Calculated properties

At the PBEsol level, a 2D form of AlTaSe2Te2 (uniaxial strain ε_xx = -3%, x ∥ shortest lattice vector) (remark: doubtful) shows a strain energy of 6.129 meV per atom.